Calculated properties

Crystal  Symmetry  System  Method  Remark  Result  measured
La-Bi compound LaBi2  #62  -  SG4  doubtful: it includes the strain energy of another functional's geometry  enthalpy of formation -0.79 eV per atom  -
Ga2TeS  R3m  -3% uniaxial strain along [1-100]  rev-vdW-DF2  doubtful  harmonic average of the effective mass of holes over crystal directions 0.268 m_0  -
iron rhodium germanide (FeRh2Ge)  #139  parallel spins  MGGAC  -  magnetic moment per atom 1.04 μ_B/atom  FeRh2Ge (L21 type, tetragonally distorted, I4/mmm): saturation moment per atom 0.547 μB (77 K, in 3 kOe field, may be unsaturated)
Mg3HgS4  P-43m  -  PET-OMAD-S (machine-learned potential)  -  Voigt–Reuss–Hill shear modulus 16.51 GPa; Hill Young's modulus EH 45.17 GPa; second-order elastic constant C11 69.33 GPa; second-order elastic constant C12 50.71 GPa; second-order elastic constant C44 24.23 GPa; Poisson's ratio (Hill) 0.368  -
Ta-Mn-Pt-Rh compound TaMnPtRh  #119  -  GGA-PBEsol  -  bulk modulus B 236 GPa  -
rubidium silver bromide (RbAgBr3)  #87  uniaxially strained by +1% along [100]  GGA-PBEsol  -  average DOS within approximately ±0.2 eV of the Fermi level 0.232 states/eV per atom; strain energy -0.049 meV per atom; uniaxial normal stress (compression negative) 0.123 GPa  -
Re-Ni compound ReNi4  #87  -  HISS+SOC  -  mean atomic volume 10.9 Å^3/atom  -
tellurium  #148  -  rSCAN  -  theoretical minimum direct energy gap 1.151 eV  Te (P3121): band gap 0.33 eV (0 K)
La-Ru-Al-Ga compound La4Ru4AlGa  #5  +2.4% (100) biaxial strain  HSE  -  theoretical band gap 0.00 eV  -
NpCuPO  P4/nmm  +0.8% uniaxial strain along [001]  GGA-PBEsol  -  average DOS within approximately ±0.2 eV of the Fermi level 1.361 states/eV per atom; spin polarisation in the vicinity of the Fermi level 94.91 %; maximum atom-resolved spin moment 2.686 μB; strain energy 0.346 meV per atom; uniaxial normal stress (compression negative) 1.129 GPa  -
TiVFeCo  F-43m  +1.6% biaxial strain in the (001) plane  r²SCAN  doubtful  mean atomic volume 12.9 Å^3/atom  -
Ru-Ni-Cu compound Ru3Ni2Cu  #99  -  PET-OMat-S (machine-learned potential)  -  lowest Γ-point phonon frequency excluding acoustic modes (imaginary reported as negative) 89.56 cm-1  -
Ti-Au-Sn compound TiAu6Sn  #12  -  PET-OMAD-S (machine-learned potential)  without LO-TO splitting  highest optical phonon frequency at Γ 191 cm-1  -
hexagonal close-packed nickel  -  -  CHGNet 0.3.0 (machine-learned potential)  -  Voigt–Reuss–Hill shear modulus 79.48 GPa; Hill Young's modulus EH 213.2 GPa; energy relative to the face-centred cubic (fcc) structure 3.04 meV per atom; Poisson's ratio (Hill) 0.341; polycrystalline P-wave velocity 6.027 km/s; transverse elastic wave velocity in the polycrystal 2.959 km/s  Ni (Fm-3m): shear modulus 76 GPa (typical value), Young's modulus 200 GPa (annealed), transverse speed of sound 3000 m/s, or 3 km/s (298 K); Ni (fcc, Fm-3m): Poisson's ratio 0.3 (298 K), longitudinal speed of sound 5810 m/s (293 K)
indium titanium telluride (InTiTe2)  #123  -  SevenNet-0 (machine-learned potential)  -  enthalpy of formation -0.28 eV per atom  -
lead gallium telluride (PbGa2Te4)  #66  -  GGA-PBEsol  -  enthalpy of formation -0.30 eV per atom  -
Ta-Nb-V-Cr compound TaNbV2Cr2  #44  -  PET-OMat-S (machine-learned potential)  -  mean atomic volume 14.6 Å^3/atom  -
Ag2SrGeO4  #23  -  TPSS  doubtful: it includes the strain energy of another functional's geometry  enthalpy of formation -1.36 eV per atom  -
CCl2F2  Fdd2  at 3 GPa  HSE06+D3  -  longest Cl–neighbour distance in the first coordination sphere 1.729 angstrom; (V − V0)/V0 -20.40 %  -
scandium nickel indium oxide (Sc2NiInO6)  #146  -  r²SCAN+rVV10  doubtful: it includes the strain energy of another functional's geometry  enthalpy of formation -2.63 eV per atom  -
beryllium iron germanide (Be4FeGe)  #216  keeping the Be4FeSi lattice  r²SCAN  doubtful: the gap is so narrow that the bands may be crossed or inverted  theoretical minimum direct energy gap 0.083 eV  -
Sn2GeSe6  #148  -  LDA  doubtful: the gap is so narrow that the bands may be inverted  harmonic average of the effective mass of holes over crystal directions 0.377 m_0  -
indium lead magnesium chloride (In2PbMgCl6)  #148  -  r²SCAN  -  mean atomic volume 28.8 Å^3/atom  -
TaTi2  Fd-3m  -  SCAN  -  magnetic moment per atom 0.69 μ_B/atom  -